We ran hybrid DFT (HSE06) on Sc6PtSe2 (space group P-62m, #189) (on the lattice of Sc6PtTe2) and found that its density of states within about 0.2 eV of the Fermi level is 0.841 states/eV per atom. We ran MS-B86bl on Cd8Cu (space group C2/m) and found that its density of states within about 0.2 eV of the Fermi level is 0.260 states/eV per atom.